Calculated properties

| Formula | Symmetry | System | Functional | Remark | Result |
|---|---|---|---|---|---|
| Ba4BiSe2 | I41/amd | La substituting for Ba, 1 in 16 | r2SCAN+D3(BJ)-ATM | - | density of electronic states g(E) within roughly 0.4 eV on either side of the Fermi level 0.676 states/eV per atom |
| Nb2Cr3Co | R-3m, rhombohedral | Fe_Co center, 1 of 4 replaced | r2SCAN+rVV10 | doubtful: the cells may be in different spin or electronic states, so their differences needn't come from the stated change | density of electronic states g(E) within roughly 0.4 eV on either side of the Fermi level 0.839 states/eV per atom; total magnetization of the cell 13.44 Bohr magnetons |
| V5Al4 | I4/mmm, tetragonal | Ta_V center (next to 6 Al and 6 V), 1 of 15 replaced | r2SCAN meta-GGA | - | density of electronic states g(E) within roughly 0.4 eV on either side of the Fermi level 0.601 states/eV per atom |
| NiO2F | C2221 | neutral O interstitial, 32-atom cell | r2SCAN meta-GGA | - | density of electronic states g(E) within roughly 0.4 eV on either side of the Fermi level 0.169 states/eV per atom; spin polarization ratio near the Fermi energy 93.62 %; total magnetization of the cell 8 Bohr magnetons; max. atomic spin moment m_s 1.345 Bohr magnetons |
| D022 NbPd3 | I4/mmm, tetragonal | substitutional vanadium on the palladium site (site 2 of 2), 1 of 27 replaced | r2SCAN+rVV10 | - | density of electronic states g(E) within roughly 0.4 eV on either side of the Fermi level 0.529 states/eV per atom; spin polarization ratio near the Fermi energy 2.34 %; total magnetization of the cell 3.764 Bohr magnetons; max. atomic spin moment m_s 2.297 Bohr magnetons |
| FeB4 | P6_3/mmc, hexagonal | Al_B center (7-fold site), 1 of 32 replaced | HSE06 hybrid DFT | - | density of electronic states g(E) within roughly 0.4 eV on either side of the Fermi level 0.090 states/eV per atom; spin polarization ratio near the Fermi energy 10.49 % |
| Ge6Si5C3 | Cm | neutral Si vacancy (site 5 of 5), 28-atom cell | GFN1-xTB (tight binding) | - | density of electronic states g(E) within roughly 0.4 eV on either side of the Fermi level 0.240 states/eV per atom |
| Mg3RuPd2Ge3 | P-62m | - | rSCAN | - | density of electronic states g(E) within roughly 0.4 eV on either side of the Fermi level 0.418 states/eV per atom |